Computed values

| formula | space group | case | theory | remark | result |
|---|---|---|---|---|---|
| α-alumina | R-3c | Cu substitutional on Al, charge -1, spin 1/2, about C1 symmetry, nucleus: Al with 6 O at 1.84 to 1.98 Å, 3.54 Å from the atom with the most spin | HSE | - | quadrupole coupling eQVzz/h of ²⁷Al 2.38 MHz; field-gradient asymmetry η 0.79; net spin on the atom (in its Voronoi cell) 0.002 electrons; net p spin on the atom (in its PAW sphere) 0.001 electrons; net d spin on the atom (in its PAW sphere) 0.001 electrons |
| amorphous gallium zinc oxide with Ga:Zn = 1:2 | - | - | DD-RSH-CAM (Thomas-Fermi range) | a learned potential made the glass; this method's gaps are too wide, to judge by measurements; larger cells give narrower gaps | theoretical gap with tail states 4.81 eV |